Computed values

A Ti atom (bonded to 4 N at 2.05 to 2.13 Å and 2 O at 2.14 to 2.21 Å; bonded to the added N; in the electrode's outer plane that the polarization points towards) at interstitial N (1.5 Å outside the electrode's outer plane that the polarization points towards) in a stack of orthorhombic Hf0.5Zr0.5O2 sandwiched between two TiN(111) electrodes with 5.6 extra O/nm² was studied in LAK ΔSCF on r2SCAN geometries (remark: atoms' shifts narrowly missed their lab check; one small model of the interface; the oxide has a head-to-head domain wall; includes a wider rearrangement of the stack), where its change in the same atom's Ti 2p binding energy on introducing the defect equals 0.01 eV.
Within HSE06 on r2SCAN geometries, a Zn atom (bonded to 4 O at 1.93 to 1.98 Å) in amorphous InGaZnO_x (In/Ga/Zn molar ratio 5/1/6) (defect-free, quenched sample 7) (remark: such values missed their lab check; a learned potential made the glass) is found to have a QCC C_Q for Zn-67 of 17.5 MHz.
Within HSE06 ΔSCF on r2SCAN geometries, an O atom (of a hydroxyl; neighbours Ga at 1.87 Å (which has 4 O), In at 2.26 Å (5 O), In at 2.45 Å (5 O); H at 1.032 Å; 1.03 Å from the defect) at interstitial H (charge -1; as a hydroxyl; nearest metals Ga at 2.3 Å, Ga at 2.4 Å, In at 2.7 Å, In at 2.8 Å and In at 3.0 Å) in amorphous InGaZnO_x (In/Ga/Zn molar ratio 2/3/1) (remark: a learned potential made the glass; metals trap two of the electrons, and in HSE06 such forms are almost never as stable as charge +1; includes a lasting rearrangement of the glass; without the cell's charged background, about 0.2 eV higher per unit of positive charge) is found to have an oxygen 1s core-level binding energy minus its mean value in the film without defects of 1.36 eV.
Within HSE06 on r2SCAN+rVV10 geometries, wurtzite AlN with Ca on 16.7% of the cation sites and Zr on 16.7% of the cation sites ((0001) film at 0% biaxial strain, one quasi-random Al32Ca8Zr8N48 cell, lowest unconstrained path found for polarization reversal in 48 formula units) is found to have a calculated band gap Eg (at the transition state) of 3.0 eV.
The S_N–V_Ga center in wurtzite GaN (P63mc) (charge -2, Cs symmetry, local vibrational mode: the highest of 4, mainly a stretch of Ga-S, in a phonon gap) was studied in PBEsol at r2SCAN's lattice (remark: its lab check passed, but had no case like this), where its vibrational frequency in the harmonic approximation equals 386 cm^-1.
The band of the C-C stretch of CH3 bonded to C (mixed with the rock of CH3 bonded to C; the higher in wavenumber of 2 such; 3 modes per cell) at the reacting site after the step O-H* + Hf(OiPr)4 → O-Hf(OiPr)3* + iPrOH on α-cristobalite SiO2(101) with 4.9 single silanols per nm² (1.6 nm² cell) was studied in PBEsol (remark: such values missed their lab check in r2SCAN+rVV10; another conformer than in r2SCAN+rVV10; the product may have lower forms), where its intensity-weighted average harmonic wavenumber equals 1131 cm^-1.
Within r2SCAN+rVV10, the etch step (*Si)2(*SiI)SiI + Br(g) → (*Si)2SiIBr + *SiI• (Br• breaking the Si-Si dimer bond) on Si(100)-(2×1):I with one I on each dimer atom (1.18 nm² cell) (remark: not checked against measurements; includes the strain of a crowded layer; without the halogen atom's spin-orbit coupling) is found to have a ΔE_ads before reaction (negative if bound) of -0.75 eV.
A surface As atom (bonded to 3 Ga, and to Hf of the adsorbate; 0.1 Å below the adsorbate-free surface's top heavy atom) beside intact adsorbed Hf(NMe2)4 on clean (110) surface of GaAs (coverage 0.74 per nm²) was studied in r2SCAN ΔSCF on r2SCAN+rVV10 geometries (remark: its lab check passed, but had no case like this), where its XPS chemical shift of As 3d5/2 from the substrate component equals -0.36 eV, its As 3d5/2 initial-state shift vs. the substrate line equals -0.53 eV and its final-state contribution to the As 3d5/2 core-level shift relative to the substrate peak equals 0.17 eV.
The C_Si–Hf_Si center in beta-Si3N4 (charge -1, spin 1/2, about Cs symmetry, nucleus: Si with 4 N at 1.69 to 1.73 Å, 2.68 Å from the atom with the most spin) was studied in HSE06 (remark: the isotropic part lacks core polarization), where its eigenvalue of A(²⁹Si) closest to zero equals -89.0 MHz, its ²⁹Si A-tensor principal component of second-largest magnitude equals -89.1 MHz and its ²⁹Si principal hyperfine coupling constant of largest magnitude equals -106 MHz.
Within DD-r2SCAN, Na_C in diamond (C) (net spin 1 μB at charge -2 and 0 μB at charge -3) (remark: an unsure charge correction; such values missed their lab check) is found to have a relaxation energy in charge state -2, from the equilibrium geometry of charge state -3 of 0.14 eV, a mean number of phonons emitted (Huang–Rhys factor) on relaxing in charge state -2 from the charge -3 geometry of 3.3, an effective mode energy in charge state -2, one-dimensional -2/-3 configuration coordinate of 43 meV, a relaxation energy in charge state -3, from the equilibrium geometry of charge state -2 of 0.14 eV, a mean number of phonons emitted (Huang–Rhys factor) on relaxing in charge state -3 from the charge -2 geometry of 3.4 and an effective mode energy in charge state -3, one-dimensional -2/-3 configuration coordinate of 40 meV.
Within LAK on r2SCAN geometries, a Zn atom (bonded to 4 O; 3.92 Å from the defect) at an O vacancy with one H 2.6 Å away (charge -1; as H on metal; the missing O was bonded to 4 Zn; the metals nearest to the vacant site are Zn at 1.5 Å, Zn at 1.6 Å, Zn at 1.8 Å, Zn at 2.1 Å and Zn at 3.5 Å) in Ga-Zn-O in the amorphous phase (Ga:Zn at. ratio 1:2) (remark: such values missed their lab check; a learned potential made the glass; metals trap two of the electrons, and in HSE06 such forms are almost never as stable as charge +1) is found to have a QCC C_Q for Zn-67 of 36.7 MHz.
Within rev-vdW-DF2, an ordered monolayer of the amine C6H7N (R-NH2 → RNH2*, R = phenyl) on clean aluminum (111) surface (3.63 molecules per nm², 1 per cell) (remark: this kind of calculation missed its lab check) is found to have a monolayer height, measured from the uncoated surface's highest atom to the molecules' highest atom with H omitted of 5.2 angstrom.